Computed values

crystal & case & method & remark & base-10 logarithm of the uptake rate on W(110) relative to SiO₂ at 150 °C & base-10 logarithm of the uptake rate on W(110) relative to SiO₂ at 250 °C & base-10 logarithm of the uptake rate on W(110) relative to SiO₂ at 350 °C \\
\hline
bare W(110) surface relative to amorphous SiO₂ with 4.1 OH nm⁻² & initial uptake of bis(cyclopentadienyl)dimethylhafnium after the inhibitor 3-hexyne (100 Pa; a full layer wherever it stays), at 10 Pa precursor & transition-state theory on rev-vdW-DF2//r2SCAN+rVV10 (no better than guessing on published processes) & this method missed its lab check on sticking probabilities; first steps on ideal surfaces, not a film's selectivity; one patch of a glass that a learned potential made; the slab has a lower form; this approach missed its lab check on selectivity; uptake on W(110) may be too low & -36.7 & -31.2 & -28.0 \\